r2SCAN+rVV10 predicts that Cl2IrTh2 (#164) has an E_exf of 14.5 meV/Å².
r2SCAN+rVV10 gives H2O2Sr (#164) an E_exf of 23.7 meV/Å².
r2SCAN+rVV10 predicts that InPBr (P-3m1) has an E_exf of 12.0 meV/Å².
optB86b-vdW gives LiOH·H2O (Pmn21) an E_exf of 38.4 meV/Å².
r2SCAN+D4 predicts that hexagonal Ge2Sb2Te5 (#164) has an E_exf of 15.9 meV/Å².
optB86b-vdW predicts that P2Se3 (#5) has an E_exf of 21.1 meV/Å².
r2SCAN+rVV10 predicts that Cl3IrS (#8) has an E_exf of 12.5 meV/Å².
optB86b-vdW gives BiI2LiPo (#160) an E_exf of 26.0 meV/Å².
r2SCAN+rVV10 gives I6Li2Tc (#148) an E_exf of 13.6 meV/Å².
r2SCAN+rVV10 gives KORb (#166) an E_exf of 8.8 meV/Å².
vdW-DF-cx gives Al2H8Mg (#164) an E_exf of 23.0 meV/Å², a depth of the highest occupied state below the vacuum level in an isolated layer of 7.84 eV, a net magnetic moment per unit area of a freestanding monolayer of 0 μB per nm², a calculated monolayer E_g,dir − E_g of 0.14 eV and a calculated band gap shift of the free-standing single layer relative to the bulk of 0.23 eV.
optB86b-vdW gives GeI2La2 (#166) an E_exf of 15.6 meV/Å².
vdW-DF3-opt2 gives CaCl2 (#164) an E_exf of 10.7 meV/Å².
r2SCAN+rVV10 predicts that BrOV (#166) has an E_exf of 17.9 meV/Å².
r2SCAN+D4 gives AuSBr (P21/c) an E_exf of 12.9 meV/Å² and an electron affinity χ of an isolated single layer of 6.21 eV.
r2SCAN+rVV10 predicts that H5NNa2 (#8) has an E_exf of 26.3 meV/Å², a depth of the highest occupied state below the vacuum level in an isolated layer of 3.86 eV, a net magnetic moment per unit area of a freestanding monolayer of 0 μB per nm², a calculated monolayer E_g,dir − E_g of 0.04 eV and a calculated band gap shift of the free-standing single layer relative to the bulk of -1.12 eV.